Calculated properties

Ti3Ir2Pt (space group P4/mmm) ((001) plane strained biaxially by -2.4%) was studied in DFT (r2SCAN), where its lowest zone-center optical phonon frequency (negative if imaginary) equals 66.24 cm⁻¹. Within DFT (LDA), Ca2AlF8 (space group C2/m) (remark: doubtful: it includes the strain energy of another functional's geometry) is found to have a formation energy from the elements of -3.7 eV per atom. Ti6N2O (space group P-31m) was studied in SevenNet-0 (machine-learned potential), where its lowest zone-center optical phonon frequency (negative if imaginary) equals 131.6 cm⁻¹. ScPt2In (space group Fm-3m) was studied in DFT-PBEsol, where its formation energy from the elements equals -0.9 eV per atom. Within DFT (LDA), TiHfSSe3 (space group P3m1) (P = 1 GPa) is found to have an average DOS within approximately ±0.2 eV of the Fermi level of 0.187 states/eV per atom. Sr2GeO4 (space group I4/mmm) (+2% biaxial strain in the (001) plane) was studied in DFT (r2SCAN), where its low-frequency dielectric constant equals 21. Cd3AsBr3 (space group Pm) was studied in DFT (r2SCAN) (remark: without LO-TO splitting), where its highest-frequency Γ mode without LO–TO splitting equals 247 cm⁻¹. Within hybrid DFT (HSE06), Sn2PtSe6 (space group P-31m) ((0001) plane strained biaxially by +1.5%) is found to have a calculated lowest direct bandgap of 1.524 eV. Al3InS4Se2 (space group Cm) was studied in DFT-PBEsol (remark: doubtful), where its mh* (harmonic average over directions) equals 0.765 m0. Within HISS, TaAsSe (space group Pbcm) is found to have a calculated band gap of 0.0 eV. Pb3GeSn2S2Se4 (space group Amm2) was studied in SevenNet-0 (machine-learned potential), where its formation energy from the elements equals -0.5 eV per atom. Within GAM, Na2CdSnTe4 (space group I-4) is found to have a calculated lowest direct bandgap of 1.031 eV. GaAlB3N5 (space group R3m) (P = 10 GPa) was studied in PET-OMAD-S (machine-learned potential), where its lowest zone-center optical phonon frequency (negative if imaginary) equals 157.1 cm⁻¹. As5AlN3P3 (space group P3m1) was studied in LAK, where its calculated band gap equals 0.0 eV. Within hybrid DFT (HSE06), CoNiSi2 (space group Pmn21) (remark: doubtful: it includes the strain energy of another functional's geometry) is found to have a formation energy from the elements of -0.4 eV per atom. Y2ZnAl (space group P4/mmm) was studied in DFT (r2SCAN), where its average DOS within approximately ±0.2 eV of the Fermi level equals 0.515 states/eV per atom, its avg. Fermi velocity vF equals 4.103 10⁵ m/s, its directionally averaged bare plasma frequency equals 3.570 eV, its ħω_p,ab equals 3.684 eV, its Drude ħω_p (c-axis component) equals 3.329 eV and its ρ × λ (directional average) equals 19.65 10⁻¹⁶ Ω m². Al3As2Sb (space group Imm2) ((010) plane strained biaxially by +4.5%) was studied in DFT (r2SCAN), where its lowest zone-center optical phonon frequency (negative if imaginary) equals 84.61 cm⁻¹, its lattice thermal conductivity at 300 K, averaged over x, y and z equals 34.94 W/(m K) and its mean phonon thermal conductivity κph at 300 K, excluding phonon-isotope scattering equals 35.79 W/(m K). InGa3P3Sb (space group P3m1) was studied in PET-MAD-S 1.6 (machine-learned potential), where its formation energy from the elements equals -0.3 eV per atom. VTiCN (space group R3m) (at 2.5 GPa) was studied in DFT (r2SCAN), where its unit-cell parameter a equals 2.955 Å, its c-axis lattice parameter equals 14.56 Å, its D_calc equals 5.647 g/cm³, its average distance from each atom to its closest neighbor equals 2.077 Å, its shortest C nearest-neighbour distance equals 2.052 Å and its d_max from C to its first coordination shell equals 2.101 Å. Within MACE-MPA-0 (machine-learned potential), Rh2PtNiAl4 (space group R-3m) (+1.5% shear, axes [1-100] and [0001]) (remark: without LO-TO splitting) is found to have a highest-frequency Γ mode without LO–TO splitting of 314 cm⁻¹. Ca4Zn4Si3Ge (space group Imm2) was studied in DFT (r2SCAN), where its average DOS within approximately ±0.4 eV of the Fermi level equals 0.237 states/eV per atom, its maximum zone-centre phonon frequency ω_max of the modelled cell equals 334.9 cm⁻¹ and its energy relative to the composition-weighted average of CaZnSi and CaZnGe in their P63/mmc forms equals 0.239 meV atom⁻¹. Sc2PdAg (space group P4/mmm) was studied in DFT-PBEsol, where its second-order elastic constant C13 equals 92.65 GPa, its second-order elastic constant C33 equals 128.4 GPa, its second-order elastic constant C44 equals 44.01 GPa, its directionally averaged bare plasma frequency equals 5.910 eV, its ħω_p,ab equals 5.973 eV and its Drude ħω_p (c-axis component) equals 5.782 eV. Within DFT (r2SCAN), Hf2AgCu (space group P4/mmm) is found to have a formation energy from the elements of 0.0 eV per atom. Within EAM (force field), MoPt5 (space group Cmmm) is found to have a lowest zone-center optical phonon frequency (negative if imaginary) of 83.39 cm⁻¹. NbAgCoNi3 (space group R3m) was studied in DFT-PBEsol, where its V/N equals 12 Å³/atom. Within hybrid DFT (HSE06), Mg2GeO4 (space group P-3m1) is found to have a calculated band gap of 5.4 eV. As measured, Mg2GeO4 (spinel, Fd-3m) has an optical gap of 5.1 eV (film, spectroscopic ellipsometry). BaMgAg2Al (space group I-4m2) was studied in PET-MAD-S 1.6 (machine-learned potential), where its Hill shear modulus equals 15.82 GPa, its polycrystalline Young's modulus (Hill) equals 42.67 GPa, its second-order elastic constant C11 equals 66.00 GPa, its second-order elastic constant C12 equals 32.65 GPa, its second-order elastic constant C13 equals 41.18 GPa and its second-order elastic constant C33 equals 60.05 GPa. Hf2SnS4Se2 (space group P-3m1) was studied in MACE-MPA-0+D3(BJ) (machine-learned potential), where its V/N equals 23 Å³/atom. Within DFT-PBEsol, YAuSi (space group P-62m) is found to have a second-order elastic constant C33 of 185.6 GPa, a second-order elastic constant C44 of 72.80 GPa, a polycrystalline Poisson's ratio ν (Hill average) of 0.283, an aggregate compressional wave velocity VP of 4.596 km/s, a transverse acoustic velocity vT in polycrystalline form of 2.527 km/s and a Debye temperature ΘD from the average sound velocity of 314.3 K. Ti2Si3C5 (space group P3m1) was studied in hybrid DFT (HSE06), where its lowest zone-center optical phonon frequency (negative if imaginary) equals 80.98 cm⁻¹. Within CAM-B3LYP, SnO2 (space group Pbca) ((001) plane strained biaxially by +0.5%) (remark: doubtful: this method may have relaxed the cell to another structure than the given one) is found to have a calculated band gap of 5.4 eV. As measured, unstrained SnO2 (P42/mnm) has a band gap of 3.5 eV (approximate). Within AM05, Ca3SiO5 (space group P-43m) is found to have a calculated lowest direct bandgap of 3.636 eV.